Computed values

DFT (HSE06) run on rhombohedral NiMnF6 in R-3, start: HSE06 finished: HSE06 generalized Kohn–Sham gap underlying the G₀W₀ calculation = 3.69 eV
DFT (HSE06) run on monoclinic Ag3Ni2F7 in C2/m, start: HSE06 finished: HSE06 generalized Kohn–Sham gap underlying the G₀W₀ calculation = 2.54 eV
DFT (HSE06) run on NiF3 in R-3, start: HSE06 finished: HSE06 generalized Kohn–Sham gap underlying the G₀W₀ calculation = 2.41 eV
DFT (HSE06) run on CrO in C2, start: HSE06 finished: HSE06 generalized Kohn–Sham gap underlying the G₀W₀ calculation = 2.99 eV
DFT (HSE06) run on tetragonal MnB2O4 in I-4, start: HSE06 finished: HSE06 generalized Kohn–Sham gap underlying the G₀W₀ calculation = 5.86 eV
DFT (HSE06) run on AgCoF3 in R-3, start: HSE06 finished: HSE06 generalized Kohn–Sham gap underlying the G₀W₀ calculation = 2.77 eV
DFT (HSE06) run on tetragonal Cr(OH)2 in I4122, start: HSE06 finished: HSE06 generalized Kohn–Sham gap underlying the G₀W₀ calculation = 3.30 eV
DFT (HSE06) run on monoclinic Li3Cu2FeO6 in C2/m, start: HSE06 finished: HSE06 generalized Kohn–Sham gap underlying the G₀W₀ calculation = 1.82 eV
DFT (HSE06) run on rhombohedral KCrSe2 in R-3m, start: HSE06 finished: HSE06 generalized Kohn–Sham gap underlying the G₀W₀ calculation = 1.63 eV
DFT (HSE06) run on spinel CoFe2O4 in Fd-3m, start: HSE06 finished: HSE06 generalized Kohn–Sham gap underlying the G₀W₀ calculation = 1.67 eV
DFT (HSE06) run on calcite-type VBO3 in R-3c, start: HSE06 finished: HSE06 generalized Kohn–Sham gap underlying the G₀W₀ calculation = 2.83 eV
DFT (HSE06) run on tetragonal MnV2O4 in I41/amd, start: HSE06 finished: HSE06 generalized Kohn–Sham gap underlying the G₀W₀ calculation = 2.81 eV
DFT (HSE06) run on FeO in I4/mmm finished: HSE06 generalized Kohn–Sham gap underlying the G₀W₀ calculation = 2.26 eV
DFT (HSE06) run on rutile NiF2 in P42/mnm, start: HSE06 finished: HSE06 generalized Kohn–Sham gap underlying the G₀W₀ calculation = 5.92 eV
DFT (HSE06) run on NiBr2Cl2 in P-3m1, start: HSE06 finished: HSE06 generalized Kohn–Sham gap underlying the G₀W₀ calculation = 0.99 eV
DFT (HSE06) run on orthorhombic Zn2FeO3 in Cmc21, start: HSE06 finished: HSE06 generalized Kohn–Sham gap underlying the G₀W₀ calculation = 0.86 eV